{"compound": "Ca3Pd4Bi2", "space_group": "C2/m", "method": "PBEsol", "elastic Debye temperature [K]": 202.5}